Calculated properties

formula & symmetry & functional & remark & result \\
\hline
Ge$_4$SnS$_3$Te$_2$ & I4mm, no. 107 & DFT-LDA & doubtful: it includes the strain energy of another functional's geometry & formation energy -0.2 eV per atom \\
BiHfSrKO$_6$ & F$\bar{4}$3m, no. 216 & GGA-PBEsol & - & volume 14 Å³ per atom \\